First-principles data

Compound & Space group & System & Functional & Remark & Result & experiment \\
\hline
AgLi₂InF₆ & R3 & - & SevenNet-0 (machine-learned potential) & - & enthalpy of formation -2.35 eV per atom & - \\
ordered KPt₂Se₀.₅S₂.₅ & Cm & - & PET-OMat-S (machine-learned potential) & - & K0 32 GPa & - \\
TaNbSe₅ & Pm & - & r2SCAN meta-GGA & - & electronic DOS in a window of about ±0.2 eV centered on the Fermi energy 0.581 states/eV per atom & - \\
ZrFeCo4 & F-43m & -3.6% biaxial strain in the (001) plane, other dimensions held & GAM & - & electronic DOS in a window of about ±0.2 eV centered on the Fermi energy 0.973 states/eV per atom; near-EF spin polarization -65.69 %; highest spin moment of any atom 2.854 Bohr magnetons & - \\
yttrium sesquicarbide & I4̄3d & +1.6% axial strain in the [001] direction & r2SCAN meta-GGA & - & electronic DOS in a window of about ±0.4 eV centered on the Fermi energy 0.338 states/eV per atom; E(ε) − E(0) 2.411 meV per atom; uniaxial normal stress (compression negative) 3.480 GPa & - \\
ordered Ge₀.₉Sn₀.₁ & I4̄ & ε_biax = -0.8% in the (001) plane & PET-MAD-S 1.6 (machine-learned potential) & - & E(ε) − E(0) 0.966 meV per atom; average in-plane stress (σxx + σyy)/2 (tensile > 0) -0.793 GPa & - \\
YHCl₂ & P6₃/mmc & +1% axial strain in the [11̄00] direction & DFT-LDA & - & calculated minimum direct band gap 3.828 eV & - \\
BaPb2Te3 & P-3m1 & +0.5% biaxial strain in the (0001) plane & DFT (PBEsol) & - & hole eff. mass (directional harmonic avg.) 0.266 m_e; median energy of optical excitations 2.778 eV; E(ε) − E(0) 0.246 meV per atom; average in-plane stress (σxx + σyy)/2 (tensile > 0) 0.244 GPa & - \\
Mn₂Fe₃Ga₄ & P3̄m1 & P = 12 GPa & HSE06 hybrid DFT & - & electronic DOS in a window of about ±0.2 eV centered on the Fermi energy 0.236 states/eV per atom; near-EF spin polarization -21.70 %; highest spin moment of any atom 3.723 Bohr magnetons & - \\
Mn3Ge & Pm-3m & spins up-up-down & r²SCAN+SOC & - & calculated energy gap 0.00 eV & Mn3Ge (phase not stated): band gap = 0 eV (a metal, no gap) \\
PdLi₈ & I4/mmm & - & SG4 & - & enthalpy of formation -0.09 eV per atom & - \\
Zr₂PdS₆ & P1̄ & - & SevenNet-0+D3(BJ) (machine-learned potential) & doubtful: it relaxed to a cell whose proportions differ from the given one's by over 8% & volume per atom 18.9 Å³/atom & - \\